DFT results

r2SCAN+rVV10 gives the reaction H2(g) + Cl* → H* + HCl(g) (exchange with a surface group; the two bonds swap partners) at a surface Si atom on Cl-covered Si(001)-2×1, strained by +3.0% in its plane (2.51 nm² cell) a zero-point energy correction to the activation energy from the adsorbed state of 0.05 eV, a zero-point correction to ETS, with the separated reactants as the zero of energy of 0.08 eV, a ΔZPE_ads before reaction of 0.03 eV and a ZPE(separated products) − ZPE(separated reactants) of 0.08 eV.
PBE0-D3(BJ)//ωB97X-D3(BJ) gives the gas-phase ion-pair formation e⁻ + Se(OEt)2 → Se(OEt)⁻ + OEt⁺ (rearranged) + e⁻ (remark: not checked against measurements) a thermodynamic energy threshold E_thr at 0 K of 6.89 eV.
r2SCAN + T-matrix and Boltzmann transport gives Zn on C's site in 4H-SiC (P63mc) (4H polytype, hexagonal (h) C site, neutral, 2 unpaired electrons, 1e20 defects/cm³, averaged over directions) (remark: this method missed its lab check; leaves out scattering by the defect's spin or reorientation; may not be converged in the phonon mesh) a κL (300 K, defect mass perturbation only) of 215 W m⁻¹ K⁻¹ and a lattice thermal conductivity at room temperature with defect scattering from force-constant changes only of 152 W m⁻¹ K⁻¹.
PBEsol ΔSCF on r2SCAN+rVV10 geometries predicts that a surface Zn atom (bonded to 4 O; 1.8 Å below the adsorbate-free surface's top heavy atom) beside intact adsorbed RuCp2 on InGaZnO₄ (amorphous, bare surface) (at a coverage of 0.86/nm²) (remark: its lab check passed, but had no case like this; one small patch, and a learned potential made the glass; its calibration, in a metal, may not carry over; a bond of the surface opens) has an EB(Zn 2p3/2) (adsorbate-free surface E_vac = 0, calibrated to one experimental line) of 1027.33 eV.
transition-state theory on r2SCAN-D4//PBE0-D3(BJ) gives the gas-phase reaction TeH(OEt) → TeH2 + MeCHO (remark: not checked against measurements) a lg(k∞/s⁻¹) at T = 200 °C of -12.1, a lg(k∞/s⁻¹) at T = 300 °C of -7.6 and a lg(k∞/s⁻¹) at T = 400 °C of -4.5.
r2SCAN+rVV10 predicts that wurtzite AlN with Ca on 8.33% of the cation sites and Ti on 8.33% of the cation sites ((0001) film at +1% biaxial strain, one quasi-random Al40Ca4Ti4N48 cell) has a Bader charge of Al (average) of 2.49 e, a Bader charge of Ca (average) of 1.43 e, a Bader charge of Ti (average) of 2.05 e and a Bader charge of N (average) of -2.37 e.
r2SCAN+rVV10 gives the reaction Mo(MeCp)(CO)2(NO) → Mo(MeCp)(CO)(NO)* + CO* (Mo(MeCp)(CO)2(NO) = dicarbonyl(methylcyclopentadienyl)(nitrosyl)molybdenum) on pristine TiN(100) (lateral cell area: 1.16 nm²) (remark: not checked against measurements) a ΔE, separated reactants → adsorbed products of -1.93 eV.
B2GP-PLYP-D3(BJ)//ωB97X-D3(BJ) predicts that the unimolecular decomposition of AlCl₂(NH₂)(g) to AlCl(NH₂)(g) and Cl(g) (remark: not checked against measurements) has a bond cleavage energy at 0 K of 5.04 eV.
r2SCAN ΔSCF gives a Zn atom (with a share of the trapped electrons; neighbours O at 1.89, 2.00 and 2.20 Å; nearest metal Ga at 2.35 Å; 4.73 Å from the defect) at interstitial H (charge -1; as a hydroxyl; nearest metals Zn at 2.4 Å, Zn at 2.4 Å, Zn at 2.4 Å, Ga at 2.9 Å and Zn at 2.9 Å) in a-Ga-Zn-O (cation ratio Ga:Zn = 1:5) (remark: not checked against measurements; a learned potential made the glass; metals trap two of the electrons, and in HSE06 such forms are almost never as stable as charge +1; without the cell's charged background, about 0.2 eV higher per unit of positive charge) a Zn 2p core-level shift (CLS) from the mean Zn binding energy in the pristine film of -0.42 eV.
r²SCAN predicts that a Zn atom (bonded to 4 O; 3.58 Å from the defect) at an O vacancy (charge 0; the missing O was bonded to 2 In and 1 Ga; nearest metals Ga at 1.5 Å, In at 1.8 Å, In at 2.5 Å, Ga at 3.4 Å and Zn at 3.5 Å) in amorphous In-Ga-Zn-O (In:Ga:Zn = 3:1:2) (remark: such values missed their lab check; a learned potential made the glass; the sign means little, as η is near 1) has a ⁶⁷Zn quadrupolar coupling constant C_Q of 18.5 MHz and an electric-field-gradient (EFG) asymmetry η of 0.93.
r2SCAN-D4/SMD//B3LYP-D4 with no outer waters and a literature proton hydration energy predicts that the acid dissociation [WO₂Cl₂(OH)(H₂O)]⁻ ⇌ [WO₂Cl₂(OH)₂]²⁻ + H⁺ in aqueous solution (remark: the same calculation in ωB97M-V/SMD missed its lab check; the method's mean absolute error on like measurements is 4.0 log units) has an acid dissociation constant (pKa) at 25 °C of 4.6.
B3LYP-D4/C-PCM with no outer waters predicts that [PbF(OH)(H₂O)₂] in water (sawhorse geometry, spin singlet) has a length of the O–H bond to the most positive H atom of 0.971 Å, a zero-point energy of 154.3 kJ/mol and a ligancy of Pb of 4.
ωB97M-V//ωB97X-D3(BJ) predicts that the gas-phase dissociation SiMe2(OSiMe3) → SiMe2 + OSiMe3 (remark: not checked against measurements) has a bond cleavage energy at 0 K of 4.41 eV.
PBE0-D3(BJ)/SMD//B3LYP-D4 predicts that the wet-etch reaction in which aqueous HF₂⁻ breaks the Si-Si bond of silicon modeled as a SiH₂(SiH₃)-SiH₃ cluster (microsolvated by 3 extra waters, 1 mol/L etchant, associative route) (remark: this method missed its lab check; rough, as its top isn't a saddle) has an overall free-energy barrier ΔG‡ (25 °C, largest climb from the reactants or any earlier minimum) of 116.9 kJ/mol and a log10(k_Eyring/s⁻¹) per bond at 25 °C with 1 mol/L etchant of -7.7.
RPBE//r2SCAN+rVV10 predicts that the ligand transfer F* + BCl3 → Cl* + BFCl2, which hands Cl to the added Al atom (originally bonded to 5 F) on α-AlF₃(011̄2) carrying one AlF₃ adspecies (lateral cell area of 1.92 nm²) (remark: not checked against measurements) has a pre-reaction adsorption energy, negative for a bound state of 0.17 eV, a ΔEr from isolated reactants to desorbed products of -0.24 eV, an energy change from the separated reactants to the products as adsorbed, desorption not included of -0.08 eV and an energy to desorb the gaseous product of -0.15 eV.
HSE06 predicts that V_O near the a-Al₂O₃/a-In₃GaZn₂O₈ interface (distance to interface 2 = 2.1 Å, in a-Al₂O₃, Al coordination number 2) (remark: one site in one model) has a M_tot (spin) for charge state 0 of 0.00 μB and a d(Al–Al), shortest across the vacancy in the 0 charge state of 2.77 Å.
optB88-vdW//r2SCAN+rVV10 gives the reaction O-H* + AlMe3 → O-AlMe2* + CH4 (AlMe3 = trimethylaluminium) at a full inhibitor layer of (dimethylamino)trimethylsilane (bound by SiMe3(NMe2) + H* → SiC3H9* + C2H7N; 2.8 per nm²) on a-SiO₂ slab with 4.1 surface OH per nm² (lateral cell area: 1.45 nm²) (remark: not checked against measurements; one patch of a glass that a learned potential made; the slab has a lower form) an ETS − E(separated reactants) of 0.49 eV, an Ea from the adsorbed state of 1.17 eV, an inhibitor-induced shift in transition-state energy (inhibited minus uninhibited surface, each at its best site) of 1.43 eV, a ΔE, separated reactants → adsorbed products of -1.67 eV and an overall energy change of reaction from isolated reactants to isolated products of -1.72 eV.
DLPNO-CCSD(T)/CBS//B3LYP-D4 plus ωB97M-V/SMD solvation gives the formation of Si(CH₃)₃(OS(O)₂(OH)) and SiH₃(OH) from Si(CH₃)₃(OSiH₃) and H₂SO₄ in water (1 M undissociated species in pure water, implicit solvent only) (remark: checked against only a few measurements) a free-energy change ΔG from reactants to products at 25 °C of -2.4 kJ/mol.
RPBE//rev-vdW-DF2 gives scission of chemisorbed COOH into adsorbed CO and adsorbed OH on CsCl-type RuSi(110) with Ru/Si termination an activation energy (Ea) relative to the adsorbed reactant state of 0.36 eV.
RPBE//r2SCAN+rVV10 gives the reaction SiMe(NMe2)3 → C7H20N3Si* + H* (by C-H scission; SiMe(NMe2)3 = tris(dimethylamino)(methyl)silane) on bare Cu(111) slab (lateral cell area: 0.88 nm²) (remark: not checked against measurements) a ΔE, separated reactants → adsorbed products of 1.47 eV.
PBEsol (partly with r2SCAN force constants) + T-matrix and Boltzmann transport gives a Nb substitutional on Mg in magnesium oxide (Fm3̄m) (neutral defect with 3 unpaired electrons, concentration 1 × 10²⁰ cm⁻³) (remark: the same calculation in r2SCAN missed its lab check; leaves out scattering by the defect's spin or reorientation) a mean phonon-defect scattering rate at 2 THz (force-constant perturbation only) of 0.29 ns⁻¹, a mean phonon-defect scattering rate at 3 THz (force-constant perturbation only) of 1.4 ns⁻¹, a mean phonon-defect scattering rate at 4 THz (force-constant perturbation only) of 4.2 ns⁻¹, a mean phonon-defect scattering rate at 6 THz (force-constant perturbation only) of 18 ns⁻¹, a mean phonon-defect scattering rate at 8 THz (force-constant perturbation only) of 44 ns⁻¹ and a mean phonon-defect scattering rate at 12 THz (force-constant perturbation only) of 120 ns⁻¹.
HSE06 on r2SCAN geometries predicts that an In atom (neighbours O at 2.15, 2.19, 2.21, 2.22, 2.36 and 2.40 Å; nearest metal In at 3.22 Å; 3.24 Å from the defect) at interstitial H (charge 0; as H on metal; nearest metals Zn at 1.7 Å, Zn at 1.9 Å, Zn at 2.5 Å, Zn at 3.1 Å and Zn at 3.1 Å) in a-In-Zn-O (cation ratio In:Zn = 1:1) (remark: a learned potential made the glass; the structure isn't a minimum in HSE06; this form is never the stable one in HSE06) has a s-orbital spin population in the atom's PAW sphere of -0.001 electrons, a p-orbital spin population in the atom's PAW sphere of -0.001 electrons and an atomic d spin population ρd within the PAW radius of 0.000 electrons.
r2SCAN + Boltzmann transport with a constant mean free path gives Ni₇Lu₃B₂ (P6₃/mmc) (relaxed using the r2SCAN functional) (remark: this method missed its lab check) a single-band carrier concentration at 295 K from the absolute value of the mean RH of 2.58 ×10²² cm⁻³ and a Hall-effect mobility at 295 K per nm of carrier mean free path of 1.33 cm²/Vs.
PBEsol predicts that the band of the O-H stretch of hydrogen-bonded OH bonded to two Hf (2 modes per cell) at the reacting site before the step O-H* + HfCl4 → O-HfCl3* + HCl on hydroxylated monoclinic HfO2(-111), with 2.3 terminal OH and 2.3 bridging OH per nm² (1.3 nm² cell) (remark: not checked against measurements) has an infrared intensity I⊥ (per cell, field perpendicular to the surface plane) of 92 km/mol.
HSE06 (relaxed in HSE06) gives nitrogen substituting for oxygen in amorphous indium gallium zinc oxide (In:Ga:Zn = 5:1:3) (at an O site with original Zn–O bonds of 1.90 and 2.10 Å and In–O bonds of 2.11 and 2.15 Å) (remark: a learned potential made the glass; not checked against measurements, and a related check on crystals missed; one site in one model) a trap level Et − Ev (−1/+1) of 1.54 eV.
HSE06 gives wurtzite AlN with 4.17% Y on the cation sublattice (zero external stress, random alloy modelled by one Al₄₆Y₂N₄₈ SQS) (remark: the same calculation in r2SCAN+rVV10 missed its lab check) an ε∞ perpendicular to c of 4.25 and an ε∞ (E ∥ c) of 4.41.
r2SCAN+rVV10 predicts that (cyclopentadienyl)tris(dimethylamido)hafnium adsorbed on β-Si₃N₄(0001) surface with OH and NH densities of 6.0 and 6.0 nm⁻², respectively (lateral cell area: 1.50 nm²) (remark: the slab has a lower form) has a supercell dipole moment change due to adsorption, positive when the positive end points to the vacuum of 0.25 e Å, a zero-point correction to the adsorption energy, ΔE_ZPE of 0.04 eV and a harmonic adsorption entropy at 250 °C and 1 bar of -213 J/(mol K).
scalar-relativistic LDA gives the Te + I system (two neutral atoms in free space) (energies in the center-of-mass system, collision at zero impact parameter, lowest state found) (remark: not checked against measurements) a distance of closest approach at 1000 eV of 0.744 Å and a distance of closest approach at 3000 eV of 0.535 Å.
transition-state theory on rev-vdW-DF2//r2SCAN+rVV10 gives the reaction Mo(MeCp)(CO)2(NO) → O* + C8H7MoNO2* (Mo(MeCp)(CO)2(NO) = dicarbonyl(methylcyclopentadienyl)(nitrosyl)molybdenum) on bare C54 TiSi₂(001) surface (1.57 nm² slab cell, gas phase at 10 Pa) (remark: this method missed its lab check on sticking probabilities; other bonds change too; the adsorbed molecule has a nearly broken bond; the slab has a lower form) a log10 of the net rate per site in s⁻¹ at 150 °C, ignoring competing reactions of 4.2, a log10 of the net rate per site in s⁻¹ at 250 °C, ignoring competing reactions of 4.2, a log10 of the net rate per site in s⁻¹ at 350 °C, ignoring competing reactions of 4.1 and a log10 of the net rate per site in s⁻¹ at 450 °C, ignoring competing reactions of 4.1.
ωB97M-V//PBE0-D3(BJ) gives the gas-phase reaction [GaH2(NEtMe)]2 → 2 GaH2(NEtMe) (remark: not checked against measurements) a dissociation enthalpy ΔH at 298 K of 191.0 kJ/mol, a reaction free energy at 298 K and 1 bar of 125 kJ/mol, a reaction free energy at 500 K and 1 bar of 80 kJ/mol and a reaction free energy at 700 K and 1 bar of 36 kJ/mol.
ωB97M-V//r2SCAN+rVV10 gives the reaction SiCl4 → SiCl3* + Cl* on a-Al₂O₃ slab with 7.2 surface OH per nm² (lateral cell area: 1.11 nm²) (remark: r2SCAN+rVV10 missed its lab check on barriers; a higher saddle may lie on the way; one patch of a glass that a learned potential made; other bonds change too; the slab has a lower form) an ETS − E(separated reactants) of -0.86 eV.
ωB97X-D3(BJ) gives gaseous TeBr3 (name: tellurium tribromide) a minimum center–ligand bond length r(Te–Br) of 2.437 Å, a maximum Te–Br distance (central atom to ligand) of 2.564 Å, a smallest Br–Te–Br valence angle of 92 degrees and a widest angle at tellurium between two Te–Br bonds of 148 degrees.